hydrogen transfer from CH2OH* to the Sc/Si-terminated ScSi(010) surface (c < a < b axis convention) to give CHOH* and H*; RPBE//rev-vdW-DF2; energy barrier for the surface reaction from the adsorbed initial state 1.88 eV